C10H2F4O2S (space group P-1)
functional: GAM
remark: doubtful: it includes the strain energy of another functional's geometry
E_f: -0.50 eV atom⁻¹